Computed values

When a S_O center in monoclinic HfO2 (#14) (on the 4e position, fractional coordinates 0.43, 0.17, 0.66) is calculated with r²SCAN with HSE06 band edges (remark: further charges may be stable), the (4+/2+) charge transition level above the VBM is 1.38 eV, the (4+/2+) charge transition level below the CBM is 4.31 eV, the (2+/0) charge transition level above the VBM is 1.91 eV, the (2+/0) charge transition level below the CBM is 3.78 eV, the (0/2-) charge transition level above the VBM is 5.49 eV and the (0/2-) charge transition level below the CBM is 0.20 eV.